Computed values

According to DFT (PBEsol), LiNi2Si (Fm-3m) has a mean density of states in a window of roughly ±0.2 eV centred on E_F of 0.575 states/eV per atom, a Fermi velocity averaged over the Fermi surface of 5.127 10⁵ m/s, an orientationally averaged unscreened plasma frequency of 6.957 eV and an orientationally averaged ρλ figure of merit of 6.257 10⁻¹⁶ Ω m². At the MS-PBEl level, CoIrGe2 (Pmn21, #31) (uniaxial [010] strain of -1%) shows a mean density of states in a window of roughly ±0.2 eV centred on E_F of 0.683 states/eV per atom. At the DFT-LDA level, Ti3RuCN (Imm2, #44) shows a mean density of states in a window of roughly ±0.2 eV centred on E_F of 0.746 states/eV per atom. According to LAK, MoCuNi2 (I4/mmm, #139) (constrained to the MoPtNi2 lattice) has a mean density of states in a window of roughly ±0.2 eV centred on E_F of 0.711 states/eV per atom, a Fermi velocity averaged over the Fermi surface of 2.604 10⁵ m/s, a spin polarisation near the Fermi level of 38.28 % and a maximum site-projected spin moment of 0.561 μ_B. According to r2SCAN+SOC, MgZrCuAg (F-43m, #216) has a mean density of states in a window of roughly ±0.2 eV centred on E_F of 0.455 states/eV per atom and a Fermi velocity averaged over the Fermi surface of 5.027 10⁵ m/s. At the DFT (PBEsol) level, Zr6HfAl (P-6m2, #187) shows a mean density of states in a window of roughly ±0.2 eV centred on E_F of 0.793 states/eV per atom, a shear modulus (VRH average) of 40.37 GPa, a Young's modulus (Voigt–Reuss–Hill average) of 106.9 GPa, a second-order elastic constant C11 of 151.3 GPa, a second-order elastic constant C12 of 76.73 GPa and a second-order elastic constant C13 of 69.19 GPa. At the DFT (r2SCAN) level, PdGa (Pm-3m) shows a mean density of states in a window of roughly ±0.2 eV centred on E_F of 0.325 states/eV per atom and a Fermi velocity averaged over the Fermi surface of 9.217 10⁵ m/s. At the DFT (PBEsol) level, PdCuMg2 (P4/mmm, #123) (remark: doubtful) shows a mean density of states in a window of roughly ±0.2 eV centred on E_F of 0.303 states/eV per atom and a Fermi velocity averaged over the Fermi surface of 9.326 10⁵ m/s. At the DFT (r2SCAN) level, HfNbNiSi3 (Amm2, #38) shows a mean density of states in a window of roughly ±0.2 eV centred on E_F of 0.466 states/eV per atom. According to OFR2, HfVTi2N4 (Pmm2, #25) has a mean density of states in a window of roughly ±0.2 eV centred on E_F of 0.543 states/eV per atom. According to r2SCAN+D3(BJ), Re2SSeTe2 (P3m1, #156) has a mean density of states in a window of roughly ±0.2 eV centred on E_F of 0.561 states/eV per atom and a maximum site-projected spin moment of 0.822 μ_B. According to DFT (r2SCAN), MoIr3 (P63/mmc, #194) (under biaxial strain of +1.2% in the (11-20) plane) has a mean density of states in a window of roughly ±0.2 eV centred on E_F of 0.589 states/eV per atom, a strain energy of 9.423 meV atom⁻¹ and a half-trace of the in-plane stress tensor (compression negative) of 8.621 GPa. At the OFR2 level, Ta3Ru (Fm-3m) shows a mean density of states in a window of roughly ±0.2 eV centred on E_F of 0.600 states/eV per atom and a Fermi velocity averaged over the Fermi surface of 5.134 10⁵ m/s. At the HSE12 level, NbGa (Cmmm, #65) shows a mean density of states in a window of roughly ±0.2 eV centred on E_F of 0.341 states/eV per atom and a Fermi velocity averaged over the Fermi surface of 6.834 10⁵ m/s. According to HISS, Ta2W3Ti4 (P-3m1, #164) (remark: doubtful) has a mean density of states in a window of roughly ±0.2 eV centred on E_F of 1.093 states/eV per atom. At the hybrid DFT (HSE06) level, TaZr4Zn3 (P4/mmm) shows a mean density of states in a window of roughly ±0.2 eV centred on E_F of 0.655 states/eV per atom. At the DFT (PBEsol) level, ScPtCo4 (F-43m, #216) shows a mean density of states in a window of roughly ±0.2 eV centred on E_F of 1.246 states/eV per atom, a spin polarisation near the Fermi level of -76.36 %, a shear modulus (VRH average) of 83.15 GPa, a Young's modulus (Voigt–Reuss–Hill average) of 219.5 GPa, a second-order elastic constant C11 of 301.9 GPa and a second-order elastic constant C12 of 154.0 GPa. At the r2SCAN+D3(BJ) level, TiMoSSe3 (P3m1, #156) (under biaxial strain of -0.8% in the (0001) plane) shows a mean density of states in a window of roughly ±0.2 eV centred on E_F of 0.269 states/eV per atom, a strain energy of 1.706 meV atom⁻¹ and a half-trace of the in-plane stress tensor (compression negative) of -1.716 GPa. According to optB88-vdW, Ca2Pd3Si (R-3m, #166) (under biaxial strain of +2% in the (11-20) plane) has a mean density of states in a window of roughly ±0.2 eV centred on E_F of 0.337 states/eV per atom, a strain energy of 8.290 meV atom⁻¹ and a half-trace of the in-plane stress tensor (compression negative) of 3.419 GPa. According to DFT (r2SCAN), CaMn2As2 (P-3m1, #164) (+3% biaxial strain parallel to (0001), zero out-of-plane strain) (remark: not the ground state) has a mean density of states in a window of roughly ±0.2 eV centred on E_F of 0.201 states/eV per atom, a spin polarisation near the Fermi level of -60.39 %, a maximum site-projected spin moment of 4.527 μ_B, a strain energy of 17.14 meV atom⁻¹ and a half-trace of the in-plane stress tensor (compression negative) of 3.909 GPa. According to LDA (VWN), TiPdGe (P-62m, #189) has a mean density of states in a window of roughly ±0.2 eV centred on E_F of 0.557 states/eV per atom. According to DFT (PBEsol), ZrRuNiMg (F-43m, #216) has a mean density of states in a window of roughly ±0.2 eV centred on E_F of 0.364 states/eV per atom, a Fermi velocity averaged over the Fermi surface of 3.470 10⁵ m/s, a shear modulus (VRH average) of 61.98 GPa, a Young's modulus (Voigt–Reuss–Hill average) of 163.4 GPa, a second-order elastic constant C11 of 214.3 GPa and a second-order elastic constant C12 of 117.3 GPa. At the DFT (PBEsol) level, Ta5Cr (P-3m1, #164) shows a mean density of states in a window of roughly ±0.2 eV centred on E_F of 1.168 states/eV per atom, a shear modulus (VRH average) of 64.48 GPa, a Young's modulus (Voigt–Reuss–Hill average) of 175.5 GPa, a second-order elastic constant C11 of 292.3 GPa, a second-order elastic constant C12 of 176.4 GPa and a second-order elastic constant C13 of 166.7 GPa. At the hybrid DFT (HSE06) level, Nb3AuN (Pm-3m, #221) shows a mean density of states in a window of roughly ±0.2 eV centred on E_F of 0.667 states/eV per atom.